DFT results

KInO2 (R-3m) was studied in optB86b-vdW, where its formation enthalpy equals -1.76 eV atom⁻¹.